DFT results

PBE0-D3(BJ)//ωB97X-D3(BJ) predicts that the reaction GeH₂(g) + e⁻ → GeH⁺(g) + H⁻(g) + e⁻ (remark: not checked against measurements) has a 0 K thermochemical limit for the reaction of 10.07 eV.
CCSD(T)//ωB97X-D3(BJ) predicts that the gas-phase ion-pair formation e⁻ + ScCl3(AsH3) → ScCl2(AsH3)⁺ + Cl⁻ + e⁻ (remark: not checked against measurements) has a 0 K thermochemical limit for the reaction of 8.11 eV.
B2GP-PLYP-D3(BJ)//ωB97X-D3(BJ) predicts that the gas-phase dissociative ionization e⁻ + InMe2(O2CH) → InMe2 + O2CH⁺ (rearranged) + 2 e⁻ (remark: not checked against measurements) has a 0 K thermochemical limit for the reaction of 12.17 eV.
ωB97M-V//ωB97X-D3(BJ) gives the gas-phase dissociative electron attachment e⁻ + W(vinyl)Cl5 → WCl5 + C2H3⁻ (remark: not checked against measurements; far from the other functionals) a 0 K thermochemical limit for the reaction of 0.53 eV.
ωB97M-V//ωB97X-D3(BJ) gives the gas-phase dissociative ionization e⁻ + ZnEt(NMe2) → ZnEt⁺ + NMe2 + 2 e⁻ (remark: not checked against measurements) a 0 K thermochemical limit for the reaction of 9.87 eV.
r2SCAN-D4//ωB97X-D3(BJ) gives dissociative electron attachment to gas-phase SbHF₂ yielding SbHF⁻ + F (remark: not checked against measurements) a 0 K thermochemical limit for the reaction of 3.33 eV.
B2GP-PLYP-D3(BJ)//ωB97X-D3(BJ) gives the gas-phase dissociative ionization e⁻ + Si(O)MeCl → SiOCl⁺ + CH3 + 2 e⁻ (remark: not checked against measurements) a 0 K thermochemical limit for the reaction of 12.84 eV.
CCSD(T)//ωB97X-D3(BJ) gives dissociative electron attachment to gas-phase CHF₃ yielding H⁻ and CF₃ (remark: not checked against measurements) a 0 K thermochemical limit for the reaction of 3.82 eV.
PBE0-D3(BJ)//ωB97X-D3(BJ) gives the gas-phase dissociative electron attachment e⁻ + RuCpEt(CO) → RuCpEt⁻ + CO (remark: not checked against measurements) a 0 K thermochemical limit for the reaction of 1.98 eV.
PBE0-D3(BJ)//ωB97X-D3(BJ) predicts that the gas-phase dissociative electron attachment e⁻ + SiMe3(OAc) → SiMe2(OAc) + CH3⁻ (remark: not checked against measurements) has a 0 K thermochemical limit for the reaction of 3.88 eV.
B2GP-PLYP-D3(BJ)//ωB97X-D3(BJ) predicts that the gas-phase dissociative ionization e⁻ + Rh(iPr-amd)(CO) → Rh(iPr-amd) + CO⁺ + 2 e⁻ (iPr-amd: N,N'-diisopropylacetamidinato) (remark: not checked against measurements; a ground state's spin is unsure) has a 0 K thermochemical limit for the reaction of 16.73 eV.
ωB97M-V//ωB97X-D3(BJ) predicts that the gas-phase dissociative electron attachment e⁻ + CoCl2(OMe2) → CoCl(OMe2) + Cl⁻ (remark: not checked against measurements) has a 0 K thermochemical limit for the reaction of 0.21 eV.
B2GP-PLYP-D3(BJ)//ωB97X-D3(BJ) gives dissociative electron attachment to gas-phase LaI₂(OH) yielding I⁻ and LaI(OH) (remark: not checked against measurements) a 0 K thermochemical limit for the reaction of 1.04 eV.
PBE0-D3(BJ)//ωB97X-D3(BJ) predicts that the gas-phase dissociative ionization e⁻ + Pd(allyl)(NH2) → Pd(NH2) + allyl⁺ + 2 e⁻ (remark: not checked against measurements) has a 0 K thermochemical limit for the reaction of 10.83 eV.
B2GP-PLYP-D3(BJ)//ωB97X-D3(BJ) gives the gas-phase dissociative electron attachment e⁻ + FeCpCl → FeCp + Cl⁻ (remark: not checked against measurements; a ground state's spin is unsure) a 0 K thermochemical limit for the reaction of 1.21 eV.
CCSD(T)//ωB97X-D3(BJ) predicts that the SiF₃⁺ + NH₂ + 2e⁻ channel in electron ionization of gas-phase SiF₃(NH₂) (remark: not checked against measurements) has a 0 K thermochemical limit for the reaction of 14.19 eV.
B2GP-PLYP-D3(BJ)//ωB97X-D3(BJ) predicts that the gas-phase dissociative electron attachment e⁻ + MnOBr → MnBr + O⁻ (remark: not checked against measurements) has a 0 K thermochemical limit for the reaction of 2.38 eV.
ωB97M-V//ωB97X-D3(BJ) gives the gas-phase dissociative ionization e⁻ + ZrCpH2 → ZrH2⁺ + Cp + 2 e⁻ (remark: not checked against measurements) a 0 K thermochemical limit for the reaction of 11.58 eV.
B2GP-PLYP-D3(BJ)//ωB97X-D3(BJ) predicts that the gas-phase electron-impact dissociative ionization NbO₂Br + e⁻ → O⁺ + NbOBr + 2e⁻ (remark: not checked against measurements) has a 0 K thermochemical limit for the reaction of 20.56 eV.
r2SCAN-D4//ωB97X-D3(BJ) gives the reaction CrO₂F₂(g) + e⁻ → CrOF₂⁺(g) + O⁻(g) + e⁻ (remark: not checked against measurements; the double hybrid and the other functionals disagree) a 0 K thermochemical limit for the reaction of 14.03 eV.
ωB97M-V//ωB97X-D3(BJ) gives the gas-phase dissociative ionization e⁻ + SiCl3(NEt2) → SiCl2(NEt2) + Cl⁺ + 2 e⁻ (remark: not checked against measurements) a 0 K thermochemical limit for the reaction of 17.81 eV.
r2SCAN-D4//ωB97X-D3(BJ) gives the gas-phase dissociative electron attachment e⁻ + B(CF3)Cl2 → B(CF3)Cl⁻ + Cl (remark: not checked against measurements; a ground state's spin is unsure) a 0 K thermochemical limit for the reaction of 3.85 eV.
PBE0-D3(BJ)//ωB97X-D3(BJ) gives dissociative electron attachment to gas-phase Ir(SiH₃)(CO)₂ producing Ir(CO)₂⁻ and SiH₃ (remark: not checked against measurements) a 0 K thermochemical limit for the reaction of 0.77 eV.
r2SCAN-D4//ωB97X-D3(BJ) gives the gas-phase ion-pair formation e⁻ + SiF2(NHMe) → SiF(NHMe)⁺ + F⁻ + e⁻ (remark: not checked against measurements) a 0 K thermochemical limit for the reaction of 10.23 eV.